When Li2Fe3Pd3Ga8 [Pm-3m] is calculated with r2SCAN, the energy of formation is -0.3 eV per atom.

When YH2IO6 [P21/c] is calculated with r²SCAN+rVV10, the bulk modulus is 60 GPa.